DFT results

Task: estimate the DFT (r2SCAN) result for the (0001) face of VBN₂ (space group R3m) (remark: may be polar).
Answer: surface energy 2.32 J/m2